First-principles data

[DFT-PBEsol] NaAgB2Se4 [I422], at 8 GPa: lattice parameter a = 6.868 angstrom, unit-cell edge length c = 5.453 angstrom, theoretical density = 6.046 g/cm³, mean distance to the closest neighbouring atom = 2.221 angstrom, shortest Ag nearest-neighbour distance = 2.727 angstrom, longest Ag–neighbour distance in the first coordination sphere = 2.925 angstrom
[rev-vdW-DF2] Mo4S4Se3Te [Pm]: formation energy from the elements = -0.80 eV atom⁻¹